DFT results

When Cd2MnSbO6 (space group C2/m, no. 12) is calculated with r2SCAN+rVV10 (remark: not the ground state), the maximum spin magnetic moment on a single atom is 3.452 μ_B.